First-principles data

Within r2SCAN+rVV10, the (101) facet of monoclinic nitrogen tetroxide in P2_1/c is found to have an E_surf of 0.14 J m⁻².
Within r²SCAN, the (100) facet of Sr2ZnAl7 in P4mm is found to have an E_surf of 0.92 J m⁻².